Simulation summary

Experiment gives unstrained Pt (Fm-3m) a band gap of 0 eV (a metal, no gap). With HSE06, we obtain for face-centered cubic platinum (+2% axial strain in the [111] direction) a calculated bandgap of 0.00 eV.
With HSE06, we obtain for Ba2SrAu in P4/mmm a calculated bandgap of 0.00 eV.
With HSE06, we obtain for NbMoSiGe in Pmm2 a calculated bandgap of 0.00 eV.
Calculations on ordered AgInTe0.5Se1.5 in C2 with GW (G₀W₀@r²SCAN) yield a calculated bandgap of 0.83 eV.